* bare Pt(111) surface, reaction C6H9* + H2 → hexyne + H* at a full inhibitor layer of 3-hexyne (bound by hexyne → C6H9* + ½ H2; 3.0 per nm²), supercell area of 1.67 nm²: RPBE//r²SCAN+rVV10 (remark: r2SCAN+rVV10 missed its lab check on layers' densities and losses) Ea from the adsorbed state 0.92 eV, apparent barrier (transition state vs. separated reactants) 0.96 eV, largest barrier from a minimum on the path itself 0.73 eV, final-state energy with products adsorbed, relative to reactants at infinite separation -0.56 eV, net reaction energy with reactants and products at infinite separation -0.86 eV, E_des of the gaseous product -0.30 eV